Simulation summary

crystal & space group & functional & absorption of a small sphere in water (400 to 700 nm) [μm²/μm³] & absorption of a small sphere in water (700 to 1350 nm) [μm²/μm³] \\
\hline
Ta$_3$W & P2/m & DFT-r2SCAN & 14 & 6.0 \\
Nb$_6$PdPt & I4/mmm & DFT-r2SCAN & 12 & 3.0 \\
Ag$_2$Ca$_5$Ga & I4/mcm & DFT-r2SCAN & 44 & 5.2 \\
B$_6$CaPt$_{12}$ & R$\bar{3}$m & DFT-r2SCAN & 17 & 5.8 \\
CuHfPtSc & F$\bar{4}$3m & DFT-r2SCAN & 25 & 6.9 \\
As$_2$CuSr & I4/mmm & DFT-r2SCAN & 30 & 2.3 \\
Ga$_4$La$_2$Rh$_3$Zn & P$\bar{4}$m2 & DFT-r2SCAN & 21 & 5.6 \\
CaRh$_2$Sr$_2$ & Immm & DFT-r2SCAN & 18 & 8.0 \\